First-principles data

Mo3AsP2 (R32, No. 155) | DFT-HSE06 (remark: doubtful: it includes the strain energy of another functional's geometry) | excess enthalpy over a mechanical mixture of P-6m2 MoP and P-6m2 MoAs 19.97 meV per atom